formula & system & theory & shortest adsorbate-surface Rh-Rh bond length [Å] & d_min(C–Rh), adsorbate C to surface Rh [Å] & d_min(O–Rh), adsorbate O to surface Rh [Å] & r(Rh–C) within the adsorbate [Å] & maximum C-O bond length within the adsorbate [Å] & maximum Rh-O bond length within the adsorbate [Å] \\
\hline
Rh(hfac)(CO)2 adsorbed on Rh(111) precovered with 2.5 I per nm² & 1.57 nm² cell, hfac: hexafluoroacetylacetonate & rev-vdW-DF2 & 2.50 & 1.98 & 2.33 & 2.01 & 1.35 & 2.14 \\